DFT results

tetragonal B2NAs (P-4m2, No. 115), +1.6% axial strain in the [001] direction by HSE06 hybrid DFT → lattice constant a 2.962 Å, lattice constant c 4.335 Å, density 4.826 g/cm³, mean distance to the nearest neighbour 1.777 Å, shortest distance from N to its first shell of neighbours 1.708 Å, longest distance from N to its first shell of neighbours 1.708 Å